Computed values

compound, symmetry, method, remark, alloy formation enthalpy from the Cmc21 parent compounds Na2S3 and Na2Se3 [meV/atom]
Na2Se2S, Cmc21, HSE03, doubtful: it includes the strain energy of another functional's geometry, 25.45